Calculations on Au2SbTe (Amm2) with MACE-MPA-0 (machine-learned potential) (remark: without LO-TO splitting) yield a highest optical phonon frequency at Γ of 137 cm-1. Calculations on MgCd$_2$C$_3$N$_6$ (C2/m, No. 12) with r2SCAN yield a B$_0$ of 101 GPa.